Simulation summary

Cu2ZnSiTeSe3 in P1 by HSE06 with spin-orbit coupling → energy gap E_g from the HSE06 hybrid functional with spin–orbit interaction 1.71 eV, spin-orbit split-off energy Δ_SO (HSE06) 0.370 eV, VBM spin splitting (HSE06) 2 meV, coefficient of the k-linear term in the valence-band-edge spin splitting calculated with HSE06 0.20 eV Å, Rashba contribution to the spin texture at the valence band edge (HSE06) 47 %, HSE06 share of the spin texture along one axis near the VBM 100 %
Ag2CdSiTe4 in I-4 by HSE06 with spin-orbit coupling → energy gap E_g from the HSE06 hybrid functional with spin–orbit interaction 1.23 eV, spin-orbit split-off energy Δ_SO (HSE06) 0.785 eV, VBM spin splitting (HSE06) 8 meV, coefficient of the k-linear term in the valence-band-edge spin splitting calculated with HSE06 0.25 eV Å, Rashba contribution to the spin texture at the valence band edge (HSE06) 0.00 %, HSE06 share of the spin texture along one axis near the VBM 51 %